First-principles data

melt-quenched amorphous InGaZnO₄ (quench rate 3 K/ps), 12 O atoms (those within 4 Å of the defect) at an O vacancy (charge 0; the missing O was bonded to 2 In and 1 Zn; nearest metals In at 1.8 Å, In at 1.9 Å, Zn at 2.0 Å, Ga at 3.0 Å and Zn at 3.4 Å) / r²SCAN (remark: not checked against measurements; a learned potential made the glass) / average defect-induced change in the initial-state O 1s binding energy of the same atoms: -0.05 eV